Relaxed structures from a DFT study of the gas-phase ligand exchange InCl3 + In(CH3)3 → In(CH3)Cl2 + In(CH3)2Cl

They can include metastable forms and fragments. Learned potentials proposed many of the starting structures.

The products' complex (3 C, 3 Cl, 9 H and 2 In atoms, singlet), relaxed in ωB97X-D3(BJ):
17
pbc="F F F"
In 1.27 1.451 -0.462
Cl -0.024 2.834 -1.814
Cl 0.819 -0.816 -1.368
Cl -0.218 0.997 1.473
In -1.286 -0.942 0.132
C -2.728 0.07 -1.033
H -3.595 0.353 -0.419
H -2.265 0.978 -1.444
H -3.072 -0.566 -1.863
C 3.291 1.713 0.108
H 3.416 2.681 0.613
H 3.937 1.685 -0.781
H 3.58 0.905 0.793
C -0.848 -2.614 1.353
H 0.182 -2.512 1.723
H -1.532 -2.668 2.212
H -0.929 -3.548 0.778
